Simulation summary

At the transition-state theory on optB88-vdW//r2SCAN+rVV10 level, (2,4-dimethylpentadienyl)(ethylcyclopentadienyl)ruthenium adsorbed on a full inhibitor layer of butylphosphonic acid (bound by BuPO3H2 + OH* → PC4H10O3* + H2O; 0.7 per nm²) on model SiOCH: methylated a-SiO2, 2.8 Si-CH3 nm⁻², 1.4 OH nm⁻² (1.45 nm² cell) (remark: not checked against measurements; one patch of a glass that a learned potential made; the slab may have a lower form; with estimated vibrations) shows an Arrhenius E_a for molecular desorption at 250 °C of 1.01 eV, a log10(k_des/s⁻¹) for molecular desorption at 150 °C of 6.8, a log10(k_des/s⁻¹) for molecular desorption at 250 °C of 9.1 and a log10(k_des/s⁻¹) for molecular desorption at 350 °C of 10.7.